Task: estimate the r2SCAN result for vacancy-mediated migration of Sb in RuAl (space group Pm$\bar{3}$m) (replacing aluminum, with an aluminum-site vacancy as its partner) (remark: not checked against measurements; a structure wasn't relaxed in its final electronic state; the vacancy wasn't relaxed in its final electronic state; in the lowest pair an atom of Ru has filled the Al vacancy and left its own site empty).
Answer: solute–vacancy binding energy (positive = attractive) 0.29 eV

Q: What does PBEsol give for the band of the symmetric N-C stretch of CH3 bonded to N (one mode per cell) at the reacting site before the step SiMe3* → SiMe2* + Me* (earlier: SiMe3(NMe2) dissociates at its bond to NMe2) on clean Ir(111) (lateral cell size 1.0 nm²) (remark: not checked against measurements)?
A: The per-cell infrared absorption intensity for light polarized normal to the surface is 2.2 km/mol.

Q: What does PBEsol on HSE06 geometries give for K at the Ga position in β-Ga$_2$O$_3$ (space group C2/m) (charge -1, spin 1/2, on the Ga site with 6 O at a mean 2.00 Å, about C1 symmetry, nucleus: Ga with 4 O at 1.83 to 1.85 Å, 2.91 Å from the atom with the most spin) (remark: this charge is never the stable one)?
A: The ⁶⁹Ga quadrupolar coupling constant C$_Q$ is 13.8 MHz and the local spin population from Voronoi analysis is -0.002 electrons.

Q: What does HSE06 give for an O atom (bonded to 1 H at 1.01 Å, 1 Zn at 1.99 Å and 2 Hf at 2.13 to 2.66 Å; bonded to the added H; 0.4 Å into the amorphous HfO2 from the interface) at a Zn vacancy with added H (charge -1; 1.4 Å into the amorphous InGaZn4O7 from the interface) in a stack of a-HfO$_2$-coated a-InGaZn$_4$O$_7$ (remark: one small model of the interface; includes a wider rearrangement of the stack; the passivant doesn't stay bonded at the defect)?
A: The ground-state IAO charge of O is -0.92 e.

Task: estimate the PBE0-D3(BJ)//ωB97X-D3(BJ) result for the gas-phase protolysis SnH2(CH3)2 + H2 → SnH3(CH3) + CH4.
Answer: enthalpy change from reactants to products at 298 K -36.0 kJ/mol

Task: estimate the RPBE ΔSCF on r2SCAN+rVV10 geometries result for a surface Pt atom (bonded to 9 Pt, and to C and Co of the adsorbate; 0.3 Å above the adsorbate-free surface's top heavy atom) beside the adsorbed product of the step CoCp(CO)2 → Co(C5H5)(CO)* + CO* on clean Pt(111) (coverage 0.94 × 10¹⁴ cm⁻²) (remark: its lab check passed, but had no case like this; not fully relaxed in its magnetic state; the product may have lower forms).
Answer: Pt 4f7/2 binding energy (referenced to the Fermi level, calibrated to one measured line) 71.54 eV and Pt 4f7/2 CLS relative to the substrate component 0.48 eV

Q: What does DD-r2SCAN give for Ti at the Hf position next to a H interstitial in monoclinic HfO$_2$ (space group P2$_1$/c) (μ$_{tot}$(q = -1) = 0 μB, μ$_{tot}$(q = -2) = 1 μB, q = -2 in a metastable atomic configuration) (remark: one charge is never the lowest (negative U); the pair isn't bound at some charges; the host also self-traps holes; such values missed their lab check)?
A: The vertical emission energy for radiative hole capture at charge state -2 is 3.50 eV and the vertical photoionization energy for hole emission from charge state -1 is 5.99 eV.

Q: What does PBE0-D3(BJ)/SMD//B3LYP-D4 give for the aqueous cleavage of the Si-N bond of Si(OSi(OH)3)(OH)2-NHSiH3 (a cluster model of nitride with silica on it) by F⁻ with NH4⁺ (associative route in 1 M pre-associated etchant with 3 extra explicit solvent waters) (remark: this method missed its lab check)?
A: The Gibbs energy ΔG of the post-reactive complex relative to the reactants at infinite separation (25 °C) is -19.2 kJ/mol.